Simulation summary

According to transition-state theory on rev-vdW-DF2//r²SCAN+rVV10, the reaction N-H* + Hf(NO3)4 → N-Hf(NO3)3* + HNO3 on AlN(0001) with 0.75 ML NH2 + 0.25 ML NH3 on the surface Al atoms (1.00 nm² supercell, gas pressure 10 Pa) (remark: this method missed its lab check on sticking probabilities; a higher saddle may lie on the way; an upper limit; the polar slab has an unscreened field) has a log10 of the reaction probability per collision (250 °C) of -18.1. At the HSE06 hybrid DFT level, Pt in an interstitial position in GaN (lowest-energy structure taken separately for each charge) (remark: not checked against measurements) shows a transition level above valence band (+1/0) of 1.18 eV, a pressure coefficient of the transition level's height above the valence band (+1/0) of -2 meV/GPa and a pressure coefficient of the transition level's depth below the conduction band (+1/0) of 40 meV/GPa. According to r²SCAN+rVV10, a surface Ru atom (bonded to 6 Al and 4 Ru, and to N and Si of the adsorbate; 0.2 Å above the adsorbate-free surface's top heavy atom; one of 2 alike) beside intact adsorbed SiH2(NMe2)2 on bare RuAl(110) (coverage 1.00 per nm²) (remark: at best metastable, as a reacted form is lower) has a shortest bond length Ru-Al of 2.58 Å, a longest bond length Ru-Al of 2.75 Å, a shortest bond length Ru-Ru of 2.91 Å, a longest bond length Ru-Ru of 3.14 Å, a bond length Ru-N (to the adsorbate) of 2.17 Å and a bond length Ru-Si (to the adsorbate) of 2.62 Å. At the optB88-vdW//r²SCAN+rVV10 level, WF6 adsorbed on disordered RuO2 on Ru(0001) with an OH density of 3.8 nm⁻² (ruthenium native-oxide model) (simulation cell cross-section 1.57 nm²) (remark: not checked against measurements; includes a rearrangement of the surface; its electronic state is in doubt; one patch of a glass that a learned potential made) shows a molecular adsorption energy (negative if bound) of -1.01 eV. According to DFT (PBEsol), polar orthorhombic ZrO2 (space group 29) with cation-site Be at 3.12% and compensating O vacancies on 1.56% of the O sublattice ((001) film, equibiaxial strain +2%, one SQS realization, cell contents Zr31BeO63) (remark: not checked against measurements) has a lattice constant a of 5.358 Å, a lattice constant b of 5.170 Å and a lattice constant c of 5.007 Å. At the rev-vdW-DF2 level, AlH3(NMe3) adsorbed on Ru(0001), with a full layer of H in fcc hollows (coverage 0.99 per nm², intact) (remark: not checked against measurements) shows an adsorption energy (negative if bound) of -1.18 eV. At the RPBE//r²SCAN+rVV10 level, the reaction H(surface) + 1/2 Cl2(g) → Cl(surface) + 1/2 H2(g) on silicon (111), monolayer hydrogen-terminated (one H per top Si atom), after 2.6 H per nm² are replaced by chlorine (1.15 nm^2 surface supercell) (remark: r2SCAN+rVV10 missed its lab check on metals) shows a mean reaction energy (from zero up to this coverage) of -1.54 eV. According to DFT-LDA, the polar AbA BcB configuration of parallel bilayer MoS2 (out-of-plane pressure of 8 GPa, stacking labeled bottom to top, anions in uppercase) (remark: not checked against measurements) has a valence band maximum relative to the vacuum above of -5.145 eV and a conduction band minimum relative to the vacuum above of -4.542 eV.